Calculated properties

Task: estimate the transition-state theory on r2SCAN+rVV10 result for the reaction C6H18NSi2* → CH2* + C5H16NSi2* at a full inhibitor layer of hexamethyldisilazane (bound by SiMe3(NHSiMe3) → Si2C6H18N* + ½ H2; 1.9 per nm²) on Ru(0001) (clean surface) (1.57 nm² surface unit cell) (remark: this method missed its lab check on layers' densities and losses; with estimated vibrations).
Answer: Arrhenius activation energy of the forward reaction (250 °C) 0.14 eV, log10 of the prefactor of the forward reaction in s⁻¹ (250 °C) 12.9, log10 of the rate constant of the forward reaction in s⁻¹ (250 °C) 11.6 and log10 of the forward rate per site in s⁻¹, ignoring the reverse reaction (250 °C) 11.6

Task: estimate the transition-state theory on rev-vdW-DF2//r2SCAN+rVV10 result for the reaction C4H12NOSi* + H* → C4H13NOSi at a full inhibitor layer of bis(dimethylamino)dimethylsilane (bound by SiMe2(NMe2)2 + H* → SiC4H12N* + C2H7N; 1.9 per nm²) on disordered RuO2/Ru(0001) with 3.8 OH nm⁻², a stand-in for ruthenium's native oxide (1.57 nm² surface unit cell) (remark: r2SCAN+rVV10 missed its lab check on layers' densities and losses; its electronic state is in doubt; one patch of a glass that a learned potential made).
Answer: Arrhenius activation energy of the forward reaction (250 °C) 0.31 eV, log10 of the rate constant of the forward reaction in s⁻¹ (250 °C) 8.5, log10 of the reverse rate constant in s⁻¹ (250 °C) 12.9, Arrhenius activation energy of desorption of the gaseous product (250 °C) 1.35 eV and log10 of the rate constant of desorption of the gaseous product in s⁻¹ (250 °C) 8.4